{"compound": "ZnGa2HfS6", "space_group": "P-31m", "method": "r2SCAN+rVV10", "magnetization M [μ_B/atom]": 0.0}
{"compound": "SrMn₃O₄", "space_group": "I4̄2m", "method": "r2SCAN+U", "remark": "the magnetic order is undecided", "magnetization M [μ_B/atom]": 0.0}